Compound	System	Functional	Result
rock salt Al0.67Sc0.33N with Mg on 12.5% of the cation sites and compensating vacancies on 4.17% of the N sites	stress-free, one quasi-random Al26Sc16Mg6N46 cell	r²SCAN+rVV10	mean Bader charge of Al 2.51 e; mean Bader charge of Sc 1.89 e; mean Bader charge of Mg 1.70 e; mean Bader charge of N -2.29 e
tetragonal (P42/nmc) ZrO2 with Al on 12.5% of the cation sites and compensating vacancies on 3.12% of the O sites, with the dopants filling adjacent cation planes in turn, normal to the polar phase's a axis	no external stress, supercell composition Zr₂₈Al₄O₆₂	r²SCAN+rVV10	mean Bader charge of Al 2.59 e; mean Bader charge of Zr 2.69 e; mean Bader charge of O -1.38 e
AlN in the flat-layer P6_3/mmc-type hexagonal structure (planarity imposed), 8.33% of cation sites occupied by Gd	in-plane lattice fixed to that of wurtzite (0001) at +2% biaxial strain, one Al₄₄Gd₄N₄₈ special quasirandom structure	r²SCAN+rVV10	mean Bader charge of Al 2.52 e; mean Bader charge of Gd 1.84 e; mean Bader charge of N -2.46 e
NaCl-type Al₀.₈₃Sc₀.₁₇N with O substituting 6.25% of the anions, charge-balanced by vacancies on 2.08% of the cation sites	unstressed, disorder represented by a single Al₃₉Sc₈N₄₅O₃ quasirandom cell	r²SCAN+rVV10	mean Bader charge of Al 2.54 e; mean Bader charge of Sc 1.91 e; mean Bader charge of N -2.43 e; mean Bader charge of O -1.66 e
Mg/Ti co-doped zinc-blende Al₀.₆₇Sc₀.₃₃N (8.33% Mg and 8.33% Ti, as fractions of cation sites)	unstressed, disorder represented by a single Al₂₄Sc₁₆Ti₄Mg₄N₄₈ quasirandom cell	r²SCAN+rVV10	mean Bader charge of Al 2.48 e; mean Bader charge of Sc 1.86 e; mean Bader charge of Mg 1.69 e; mean Bader charge of Ti 2.01 e; mean Bader charge of N -2.17 e
wurtzite AlN with B on 4.17% of the cation sites	stress-free, one quasi-random Al46B2N48 cell	r²SCAN+rVV10	mean Bader charge of Al 2.50 e; mean Bader charge of B 2.19 e; mean Bader charge of N -2.49 e
w-AlN:Y with Y at 8.33% of cation sites	unstressed, disorder represented by a single Al₄₄Y₄N₄₈ quasirandom cell	r²SCAN+rVV10	mean Bader charge of Al 2.50 e; mean Bader charge of Y 1.97 e; mean Bader charge of N -2.45 e
polar orthorhombic (Pca21) Hf₀.₅Zr₀.₅O₂ with Al on 6.25% of the cation sites and compensating vacancies on 1.56% of the O sites	film orientation (001), 0% biaxial strain, Hf₁₅Zr₁₅Al₂O₆₃ simulation cell, one quasi-random structure	r²SCAN+rVV10	mean Bader charge of Al 2.59 e; mean Bader charge of Hf 2.73 e; mean Bader charge of Zr 2.69 e; mean Bader charge of O -1.37 e
In-substituted AlN in the zinc blende structure, with an In cation site fraction of 16.7%	unstressed, disorder represented by a single Al₄₀In₈N₄₈ quasirandom cell	r²SCAN+rVV10	mean Bader charge of Al 2.49 e; mean Bader charge of In 1.52 e; mean Bader charge of N -2.33 e
Sc-doped rocksalt AlN with 41.7% of the cation sites substituted	unstressed, disorder represented by a single Al₂₈Sc₂₀N₄₈ quasirandom cell	r²SCAN+rVV10	mean Bader charge of Al 2.52 e; mean Bader charge of Sc 1.89 e; mean Bader charge of N -2.26 e
zinc blende AlN with Ga on 66.7% of the cation sites	stress-free, one quasi-random Ga32Al16N48 cell	r²SCAN+rVV10	mean Bader charge of Al 2.49 e; mean Bader charge of Ga 1.65 e; mean Bader charge of N -1.93 e
AlN in the flat-layer P6_3/mmc-type hexagonal structure (planarity imposed), 41.7% of cation sites occupied by Gd	unstressed, disorder represented by a single Al₂₈Gd₂₀N₄₈ quasirandom cell	r²SCAN+rVV10	mean Bader charge of Al 2.47 e; mean Bader charge of Gd 1.87 e; mean Bader charge of N -2.22 e